{"compound": "FrTl₂NbSe₄", "space_group": "I-42m", "method": "GGA-PBEsol", "atomic volume [A^3/atom]": 33.5}
{"compound": "HfTi₂GeO₈", "space_group": "Cmmm", "system": "using the HfSn₂GeO₈ cell parameters", "method": "GGA-PBEsol", "calculated minimum vertical band gap [eV]": 1.591}
{"compound": "Ag₂AsS₃", "space_group": "Imm2", "system": "-3% equibiaxial strain in (100)", "method": "GGA-PBEsol", "atomic volume [A^3/atom]": 20.6}
{"compound": "Sb₂Se₂Te", "space_group": "R-3m", "system": "uniaxial strain ε = -3% along [11-20]", "method": "r2SCAN+D3(BJ)", "calculated minimum vertical band gap [eV]": 0.491}